Task: estimate the r2SCAN meta-GGA result for V2OTeI2 (Pmm2, #25) (remark: doubtful: it includes the strain energy of another functional's geometry).
Answer: ΔEf -0.96 eV atom⁻¹